## rhombohedral Ge1 Si8 Sn1 in R3m, no. 160
PBE results
mean atomic volume: 22.1 Å³ per atom

## tetragonal Cl1 Cs1 F1 Rb1 in P4/mmm, no. 123
PET-MAD-S 1.6 (machine-learned potential) results
VRH shear modulus G: 9.43 GPa
polycrystalline Young's modulus (Hill): 24.05 GPa
elastic stiffness constant C11: 27.56 GPa
elastic stiffness constant C12: 16.57 GPa
elastic stiffness constant C13: 6.45 GPa
elastic stiffness constant C33: 46.93 GPa